Calculated properties

The P_Si–C_i pair in 4H-SiC (space group P63mc) (4H polytype, charge +1, spin 1, on the hexagonal site of Si, about Cs symmetry, nucleus: C with 1 C at 1.36 Å and 2 Si at 1.79 Å, part of the defect and with the most spin) was studied in PBEsol on HSE06 geometries, where its isotropic ¹³C hyperfine coupling a equals 14.0 MHz, its axial ¹³C hyperfine coupling b (A∥ = a + 2b) equals 23.8 MHz and its net spin on the atom (in its Voronoi cell) equals 0.635 electrons.
Within HSE, a vacancy of C next to interstitial H in C (space group Fd-3m) (charge -1, spin 1, about C3v symmetry, nucleus: C with 4 C at 1.50 to 1.55 Å, 1.5 Å from the atom with the most spin, mean of 6 alike) is found to have an isotropic ¹³C hyperfine coupling a of -6.55 MHz, an axial ¹³C hyperfine coupling b (A∥ = a + 2b) of 1.07 MHz, a net spin on the atom (in its Voronoi cell) of 0.004 electrons, a net s spin on the atom (in its PAW sphere) of -0.002 electrons and a net p spin on the atom (in its PAW sphere) of -0.007 electrons.
The C_Si–F_i pair in Si (charge 0, spin 1/2, about Cs symmetry, nucleus: C with 4 Si at 1.95 to 2.01 Å, part of the defect, 1.95 Å from the atom with the most spin) was studied in DD-PBE0 on HSE06 geometries (remark: this charge is never the stable one; probably depends on the cell's size), where its isotropic ¹³C hyperfine coupling a equals 79.2 MHz, its axial ¹³C hyperfine coupling b (A∥ = a + 2b) equals 0.63 MHz and its net spin on the atom (in its Voronoi cell) equals 0.029 electrons.